Simulation summary

Li2MgF4 (Fd-3m) was studied in r2SCAN+rVV10, where its bulk modulus B0 equals 74 GPa.
HgHf2GeTe2 (P63/mmc) was studied in r2SCAN+rVV10, where its bulk modulus B0 equals 34 GPa.
W5OsSi2 (P4mm) was studied in LDA, where its bulk modulus B0 equals 304 GPa.
Within r²SCAN, Sm2FeRh5B2 (P4/mbm) is found to have a bulk modulus B0 of 179 GPa.